crystal, space group, theory, result, experiment
Rb₃SmP₂S₈, "P2₁, No. 4", r2SCAN+rVV10, elastic constant (C46) 1.9 GPa, -
Pd₄Pt₄Bi, "I4/mmm, No. 139", r²SCAN, reflectance (450 nm) 65 %; reflectance (550 nm) 67 %; reflectance (633 nm) 71 %; reflectance (650 nm) 71 %, -
RbSmCdSe₃, "Cmcm, No. 63", r2SCAN+rVV10, nearest neighbours (Cd–Se) 2.60 Å; nearest neighbours (Sm–Se) 2.95 Å; nearest neighbours (Rb–Se) 3.44 Å, -
LaNi₂Pt, "R3̄m, No. 166", r2SCAN + spin-orbit coupling, magnetic anisotropy constant 0.45 MJ/m³; magnetic anisotropy energy 0.093 meV per magnetic atom; spin magnetisation 0.08 T, -
YAlSn, Cmcm, r²SCAN, field gradient Vzz (Sn) 10.7 ×10²¹ V/m²; field gradient's asymmetry (Sn) 0.06, -
Mn₉Fe₄O₂₄, "Cm, No. 8", r2SCAN+U, energy above hull 99 meV/atom; density 4.45 g/cm³, -
BaIrIn₃, "Pnma, No. 62", r²SCAN, mean Bader charge (Ba) 1.16 e; mean Bader charge (Ir) -1.40 e; mean Bader charge (In) 0.08 e, -
strontium titanium oxide (SrTiO₃), "P4mm, No. 99", GW (G₀W₀@r2SCAN), theoretical least direct gap 4.10 eV; quasiparticle weight at valence top 0.74; quasiparticle weight at conduction bottom 0.75; theoretical band gap with spin-orbit coupling 3.63 eV; theoretical least direct gap with spin-orbit coupling 4.08 eV, "SrTiO3 (cubic perovskite): smallest direct gap = 3.75 eV (298 K, Gamma-Gamma); SrTiO3 (cubic perovskite, Pm-3m): band gap = 3.2 eV"
K₂SeS₂, "Cmc2₁, No. 36", HSE, theoretical band gap 1.99 eV, -
PaPu2Zn6, R-3m, r²SCAN, "electrons per atom (filled shells, Pu 5f) 5.5; band centre from the Fermi level (filled shells, Pu 5f) -1.20 eV; electrons per atom (filled shells, Zn 3d) 9.9; band centre from the Fermi level (filled shells, Zn 3d) -7.50 eV", -
CsErGeTe3, P21/m, r2SCAN+rVV10, nearest neighbours (Ge–Te) 2.66 Å; nearest neighbours (Er–Te) 3.02 Å; nearest neighbours (Cs–Te) 3.79 Å, -
CaLa₂Ag, "Immm, No. 71", r²SCAN, colour CIELAB (L*) 85; colour CIELAB (a*) -3; colour CIELAB (b*) 5; colour CIELAB (C*) 6, -